Computed values

* monoclinic RbO6 [C2/c]: r2SCAN meta-GGA net magnetization 0.0 Bohr magnetons per atom
* tetragonal ZnAg2GeS4 [I-42m]: r2SCAN meta-GGA volumetric mass density 4.67 g/cm3, decomposition energy (negative if stable) 30 meV atom⁻¹, cohesive energy 3.32 eV per atom [experiment: ZnAg2GeS4 (tetragonal): density 4.6799 g/cm³ (calculated from X-ray cell)]